Simulation summary

crystal; case; functional; remark; core-level Mo 3d5/2 binding energy (from the Fermi level, calibrated to one measured line) [eV]; core-level Mo 3d5/2 binding-energy shift (relative to the substrate's own line) [eV]
0.5 ML O(3-fold hollow)/Mo(110)-(2×1); "surface Mo atom (bonded to 2 O, H and 10 Mo; 1.1 Å below the adsorbate-free surface's top heavy atom) beside reacted SiHMe3 (split into C3H9Si (on O) and H (on Mo)), coverage 0.89 × 10¹⁴ cm⁻²"; RPBE ΔSCF on r2SCAN+rVV10 geometries; "its lab check passed, but had no case like this; other products may be lower"; 228.25; 0.36